Calculated properties

Crystal, Space group, Functional, Optical absorption per unit volume of a small spherical particle in water between 400 and 700 nm [μm²/μm³], Optical absorption per unit volume of a small spherical particle in water between 700 and 1350 nm [μm²/μm³]
orthorhombic Ag2IrMg8, "Immm, orthorhombic", r2SCAN, 17, 4.1